Simulation summary

According to HSEsol, Sr_{Ca} in rock-salt quicklime (site fraction 1/27) has a calculated widest band gap in the vicinity of the Fermi level of 5.179 eV and a calculated E_LUMO − E_HOMO of 5.179 eV. Experimentally, undoped CaO (Fm-3m) has a band gap of 6.9 eV (direct, optical).
At the DFT (r2SCAN) level, the (11-20) surface plane of Ru2Co3Ni (space group P3m1) (6.5 Å thick layer) shows a density of electronic states g(E) within roughly 0.2 eV on either side of the Fermi level of 0.931 states/eV per atom, a spin polarization near the Fermi level of -34.55 % and a maximum site-projected spin moment of 2.076 Bohr magnetons.
At the DFT (r2SCAN) level, a neutral In vacancy (site 2 of 8) in In8P5As3 (space group P3m1) (48-atom cell) (remark: doubtful) shows a net magnetic moment of the simulation cell (spin only) of 1.099 Bohr magnetons.
At the PBEsol+DMFT level, NbCr2Se2S4 (space group Cm) shows a calculated bandgap energy of 0.00 eV.